Calculated properties

We ran r2SCAN+rVV10 on a shorted PbTiO3-based FeCAP (P4mm phase, (001) orientation) with Pt(001) electrodes (17 cation planes thick, ending in TiO2, fcc Pt strained to fit the film, abrupt single-domain model, with Zr in place of all the outermost cations at its top interface, polarized toward the top interface) (remark: not checked against measurements; a band edge is near the Fermi level in r2SCAN+rVV10, so carriers may spill into the film) and found that its out-of-plane electric field in the film (negative when opposite to the polarization) is 2.2 MV/cm.
We ran HSE06-D3//r2SCAN+rVV10 on Me2S adsorbed on hydroxylated α-Al2O3(0001), with 15.3 bridging OH per nm² (coverage 0.73 per nm², intact) (remark: not checked against measurements) and found that its E_ads (negative for stable adsorption) is -0.58 eV.
We ran GGA-PBEsol on substitutional P (Cu site) at the 1/2⟨110⟩ dislocation of edge character in Cu (space group Fm-3m) (Burgers vector 1/2⟨110⟩, line along ⟨112⟩, glide plane (111), one defect per 8.7 Å of line) and found that its nearest-neighbor distance of P in the bulk is 2.52 angstrom and its Löwdin atomic charge on P (bulk) is -0.86 e.
We ran r²SCAN on the 13 O atoms (those within 4 Å of the defect) at an O vacancy (charge 0; the missing O was bonded to 3 In and 1 Zn; nearest metals In at 1.7 Å, In at 2.1 Å, Zn at 2.4 Å, In at 2.7 Å and Zn at 3.1 Å) in amorphous mixed oxide of indium, gallium and zinc in the atomic proportions 4:2:3 (remark: not checked against measurements; a learned potential made the glass; it may ionize in a larger cell) and found that its mean initial-state O 1s core-level shift (CLS) in binding energy vs. the same atoms without the defect is 0.05 eV.
When a single Si vacancy at the Si-terminated Ta2Si(211) surface (CuAl2 type) (ideal cut) is calculated with PBEsol + transition-state theory with r2SCAN vibrations (remark: the same calculation in r2SCAN missed its lab check on pure metals' adatoms; its lowest form is Ta vacancy plus Ta on Si's site; another, rearranged cut of this plane is lower; this ideal face wouldn't be stable in equilibrium), the log10 of the defect diffusion coefficient along [-111] in cm²/s at 300 °C is -23.2, the lg(δD) for surface mass transport parallel to [-111], δD in cm³/s, T = 100 °C, stoichiometric crystal is -59.9, the lg(δD) for surface mass transport parallel to [-111], δD in cm³/s, T = 300 °C, stoichiometric crystal is -42.1 and the lg(δD) for surface mass transport parallel to [-111], δD in cm³/s, T = 400 °C, stoichiometric crystal is -37.2.
When the splitting of adsorbed CH2NCH into adsorbed CH2NC and one hydrogen adatom on the nitrogen-terminated (10-11) plane of epsilon-phase TaN is calculated with rev-vdW-DF2 (remark: this method missed its lab check; the barrier may be too low, as DFT didn't follow the whole path), the activation barrier relative to the adsorbed reactant is 1.22 eV.
When gaseous SiMe(vinyl)⁺ (doublet, cation of: methyl(vinyl)silicon) is calculated with ωB97X-D3(BJ), the zero-point energy correction is 2.141 eV.
We ran GGA-PBEsol on Mn at the Σ9 (114)[1-10] symmetric tilt grain boundary in fcc Ir (one solute atom per 1.25 nm²) (remark: the same calculation in r2SCAN missed its lab check) and found that its E_seg at the most favorable segregation site, relative to a substitutional site in bulk Ir (negative if bound) is -0.06 eV.
We ran LAK on r2SCAN geometries on an H atom (neighbours Ga at 1.66 Å (which has 4 O), Ga at 1.75 Å (4 O); nearest O at 2.35 and 2.40 Å) at an O vacancy holding one H (charge -1; as H on metal; the missing O was bonded to 1 In, 2 Ga and 1 Zn; nearest metals Ga at 1.8 Å, In at 2.0 Å, In at 2.2 Å, Zn at 2.5 Å and In at 3.2 Å) in amorphous mixed oxide of indium, gallium and zinc in the atomic proportions 1:2:1 (remark: such values missed their lab check, which had only other elements; a learned potential made the glass; the structure isn't a minimum in HSE06; metals trap two of the electrons, and in HSE06 such forms are almost never as stable as charge +1) and found that its ²H NMR quadrupolar coupling parameter C_Q is 0.092 MHz and its EFG asymmetry parameter η is 0.12.
When the gas-phase dissociative ionization e⁻ + BCl2(OPh) → BCl2 + OPh⁺ + 2 e⁻ is calculated with ωB97M-V//ωB97X-D3(BJ) (remark: not checked against measurements), the 0 K thermochemical threshold energy is 13.56 eV.
When Y-substituted Pbca ZrO2 (antipolar orthorhombic), Y/(all cations) = 6.25%, compensating O vacancy site fraction = 1.56% (clamped to the polar phase's (001) plane at -2% biaxial strain, in its own lowest orientation, one quasi-random Zr30Y2O63 cell) is calculated with r²SCAN (remark: not checked against measurements), the total energy difference with respect to the Pca2_1 ferroelectric film is -34.4 meV per formula unit.
When the reaction Si-F + HCl → Si-Cl + HF of one molecule with one Si-F bond in fluorosilicate glass (SiOF) with 7% F (modelled as Si36F8O68) (lowest found in a search over such bonds) is calculated with PBE0-D3(BJ) on r2SCAN+rVV10 geometries (remark: barely checked against measurements; the glass is a bond-switching model; probably about 0.2 eV too low, to judge by coupled cluster on molecules), the reaction barrier measured from the free molecule and the empty glass is 1.51 eV.
When the reaction Mo(CH2CHCH2)* + O* → Mo(CH2CCH2)* + OH* on the Mo(111) surface is calculated with harmonic transition-state theory on optB88-vdW//rev-vdW-DF2 (remark: the same calculation in rev-vdW-DF2 missed its lab check on barriers), the log10(kf/s⁻¹) at 200 °C, per site at unit coverages is 0.3, the log10(kf/s⁻¹) at 300 °C, per site at unit coverages is 2.4, the log10(kf/s⁻¹) at 400 °C, per site at unit coverages is 4.0 and the lg(k_rev/s⁻¹) at 300 °C, site-normalised, unit coverages is 7.6.
When (Mg, Zr)-codoped GaN in the rocksalt structure (12.5% and 12.5% of cation sites, respectively) (stress-free, one quasi-random Ga36Mg6Zr6N48 cell) is calculated with HSE06 on r2SCAN+rVV10 geometries (remark: the same calculation in r2SCAN+rVV10 missed its lab check), the energy difference from the wurtzite phase, E − E_wurtzite is 554.3 meV per formula unit.
When the initial uptake of SiH4 with no inhibitor on bare Si(100), with buckled dimers (p(2×2)) versus amorphous Si2N2O with 1.7 NH2, 3.4 OH and 3.4 NH per nm² (precursor at 10 Pa) is calculated with transition-state theory on optB88-vdW//r2SCAN+rVV10 (no better than guessing on published processes) (remark: r2SCAN+rVV10 missed its lab check on sticking probabilities; first steps on ideal surfaces, not a film's selectivity; one patch of a glass that a learned potential made; the limits are for a further step that takes 1 s or no time; the slab has a lower form; this approach missed its lab check on selectivity), the log10(uptake rate on bare Si / uptake rate on Si2N2O) at 600 °C (lower bound) is 5.1 and the upper limit on the base-10 logarithm of the ratio of precursor uptake rates on bare silicon versus Si2N2O at 600 °C is 6.2.
We ran LAK with a full core hole on r2SCAN geometries on an O atom (neighbours Ga at 1.89 Å (which has 4 O), Ga at 2.00 Å (3 O), In at 2.16 Å (5 O); 2.86 Å from the defect) at an O vacancy (charge 0; the missing O was bonded to 1 Ga and 2 Zn; nearest metals Ga at 1.4 Å, Zn at 1.6 Å, Zn at 2.4 Å, Zn at 3.2 Å and In at 3.5 Å) in amorphous InGaZnO4 of low density (5.24 g/cm³) (1 eV broadening, energy scale calibrated to ZnO's measured peak) (remark: not checked against measurements; a learned potential made the glass) and found that its oxygen K-edge photoabsorption cross section at peak 1 of 2 is 1.09 Mb and its maximum cross-section σ_max of O K-edge absorption peak 2 of 2 is 0.69 Mb.
When the reaction Ru(dmbd)(CO)3* → Ru(CO)3* + dmbd* on Ru/Si-terminated CsCl-type RuSi(110) (dmbd: 2,3-dimethylbutadiene) is calculated with harmonic transition-state theory on RPBE//rev-vdW-DF2 (remark: the path may rise further; only an estimate, as no saddle converged), the lg(k_rev/s⁻¹) at 300 °C, site-normalised, unit coverages is -1.1 and the log10 of the probability of reaction per surface impingement from the gas at 300 °C is -18.0.
When the reaction GeH4(g) + H* → GeH3* + H2(g) (exchange with a surface group; the two bonds swap partners) at a surface Si atom on Si(001)-(2×1):H at an in-plane strain of −3.0% (2.22 nm² cell) is calculated with HSE06-D3(BJ)//r2SCAN+rVV10 (remark: not checked against measurements; a lower path may exist), the activation energy with respect to the adsorbed reactant is 2.60 eV, the relative energy of the transition state (zero = separated reactants) is 2.33 eV, the Ea,rev (from adsorbed products) is 2.81 eV and the maximum uphill energy along the full pathway through desorption, from any state to any later one is 2.60 eV.
We ran optB88-vdW//rev-vdW-DF2 on the cyclo[CH(SiH2)CHCHCHCH](a) → cyclo[CH(SiH)CHCHCHCH](a) + H(a) step on a NiSi2(111) slab with Si termination (remark: the same calculation in rev-vdW-DF2 missed its lab check; the saddle has no imaginary mode on a rigid slab; the barrier may be too low, as DFT didn't follow the whole path) and found that its activation barrier relative to the adsorbed reactant is 1.02 eV.
We ran TASK on r2SCAN geometries on heavily phosphorus-doped 4H-SiC (P6_3mc) with 0.781% silicon-site substitution (3.8×10²⁰ cm⁻³) (periodic array of neutral dopants, site beside 4 C (quasi-cubic), at the undoped r2SCAN lattice, site symmetry 3m, no spin-orbit coupling) (remark: not checked against measurements; another form is close in energy, and other methods may prefer it) and found that its valence-band shift ΔEv relative to the undoped crystal, aligned at the host cores is -0.012 eV, its Bloch character retained by the valence band edge is 99 %, its percentage contribution of phosphorus to the valence band maximum (VBM) is 0.1 %, its CBM shift upon doping, with host-core alignment is -0.038 eV, its spectral weight PKm(k) of the conduction band edge state is 96 % and its projection of the CBM state onto P is 1.8 %.
We ran r2SCAN+rVV10//rev-vdW-DF2 on CCC* → C2* + C* on Al-terminated Al3Ta(110) (remark: not checked against measurements) and found that its ΔEr (each adsorbed species calculated separately) is 2.41 eV.
When the P42/mnm phase of SnO2 containing 1.7×10²¹ chlorine atoms per cm³ in place of 3.12% of its oxygen atoms (periodic array of neutral dopants, at the undoped r2SCAN lattice, site symmetry mm2, no spin-orbit coupling) is calculated with LAK on r2SCAN geometries (remark: not checked against measurements; another form is close in energy, and other methods may prefer it), the root-mean-square matrix element for electron scattering by dopants, multiplied by the cell volume, at wavevector transfer 0.82 Å⁻¹ and 1.90 eV from the band edge is 26 eV Å³.
We ran r2SCAN ΔSCF on r2SCAN+rVV10 geometries on a surface Ti atom (bonded to 8 Si, and to N of the adsorbate; level with the adsorbate-free surface's top heavy atom; one of 2 alike) beside intact adsorbed benzotriazole on clean (001)-oriented C54 TiSi2 surface (coverage 0.64 per nm²) (remark: its lab check passed, but had no case like this; the thin slab distorts; the surface is metastable, as it has a lower form) and found that its ΔEB(Ti 2p3/2) relative to the substrate line is 0.61 eV, its Ti 2p3/2 BE shift from the substrate line (initial-state part only) is 0.93 eV and its screening component of the substrate-referenced titanium 2p3/2 binding-energy shift is -0.32 eV.
We ran r2SCAN on r2SCAN+rVV10 geometries on a surface W atom (bonded to H and 10 W, and to C and Al of the adsorbate; 0.1 Å above the adsorbate-free surface's top heavy atom) beside reacted AlEt3 (split into C2H5Al (on W) and 2 × C2H5 (on W)) on bare W(110) (coverage 0.88 per nm²) (remark: other products may be lower) and found that its Bader charge on W in the ground state is 0.12 e and its atoms-in-molecules (AIM) charge on W with the core vacancy present and its charge counted is -0.49 e.
We ran r2SCAN+rVV10 on tetrakis(dimethylamido)hafnium adsorbed on a full inhibitor layer of ethanol (bound by EtOH → C2H5O* + ½ H2; 5.7 per nm²) on bare Ru(0001) (1.57 nm² cell) and found that its shortest hafnium–hydrogen distance, from the molecule to an inhibitor is 3.23 angstrom, its precursor Hf height above the top non-hydrogen atom of the undisturbed layer is 3.3 angstrom and its net Bader charge of the adsorbed molecule is 0.01 e.
We ran PBE0-D3(BJ)//ωB97X-D3(BJ) on the gas-phase ion-pair formation e⁻ + TiCl3(OEt) → TiCl3⁻ + OEt⁺ (rearranged) + e⁻ (remark: not checked against measurements) and found that its 0 K thermochemical threshold energy is 8.26 eV.
We ran HSE06 on r2SCAN geometries on an O atom (bonded to 2 In and 1 Ga; to 2 In and 2 Ga without the defect; 2.84 Å from the defect) at an O vacancy holding two H (charge 0; as two H on metals; the missing O was bonded to 1 In and 2 Ga; nearest metals Ga at 1.9 Å, In at 2.4 Å, In at 3.1 Å, Ga at 3.3 Å and Ga at 3.4 Å) in amorphous indium gallium oxide with an atomic In:Ga ratio of 1:2 (remark: such values missed their lab check; a learned potential made the glass; includes a lasting rearrangement of the glass) and found that its C_Q(¹⁷O) is 6.14 MHz.
We ran B3LYP-D4/C-PCM on the second saddle point along the path for aqueous-phase Si–N cleavage by OH⁻ in a Si(OH)3–NHSiF3 cluster representing silicon nitride (3 further explicit waters, etchant at 1 mol/L, associative path; at this point: H transfer) and found that its r(Si–N_leaving) is 2.041 angstrom and its unsigned wavenumber of the imaginary mode is 197 cm-1.
When the gas-phase reaction B(OEt)3 → BH(OEt)2 + MeCHO is calculated with transition-state theory on ωB97M-V//PBE0-D3(BJ) (remark: not checked against measurements), the log10(k∞/s⁻¹) at 200 °C is -17.9, the log10(k∞/s⁻¹) at 300 °C is -12.3 and the log10(k∞/s⁻¹) at 400 °C is -8.4.
We ran ωB97M-V//r2SCAN+rVV10 on the reaction InCl3(NH3)* + 3 H* (on O) → In vacancy holding 3 H + InCl3(NH3)(g) at a top In atom (originally bonded to 5 O) on bare (111) facet of bixbyite-structured In2O3 (1.78 nm² cell) (remark: not checked against measurements; a state may be metastable; the last uptake includes an O atom's return to its site) and found that its etch product desorption energy is 2.96 eV.
When monoclinic (P21/c) ZrO2 with La on 12.5% of the cation sites, Ce on 6.25% of the cation sites and compensating vacancies on 3.12% of the O sites (stress-free, one quasi-random Zr26La4Ce2O62 cell) is calculated with r2SCAN+rVV10, the monoclinic angle is 97.5 deg and the volume per cation is 36.81 Å^3.
When gaseous CH3CHF (name: 1-fluoroethyl radical) is calculated with ωB97M-V//ωB97X-D3(BJ), the contribution of carbon 2p atomic orbitals to the molecular orbital holding the excess electron in the relaxed anion is 67 %, the contribution of carbon 2s atomic orbitals to the molecular orbital holding the excess electron in the relaxed anion is 13 %, the contribution of hydrogen 1s atomic orbitals to the molecular orbital holding the excess electron in the relaxed anion is 8 %, the contribution of fluorine 2p atomic orbitals to the molecular orbital holding the excess electron in the relaxed anion is 8 %, the residual weight of the relaxed anion's extra-electron orbital after projecting out the occupied free-atom shells is 5 % and the RMS orbital radius of the additional electron in the relaxed negative ion is 1.5 angstrom.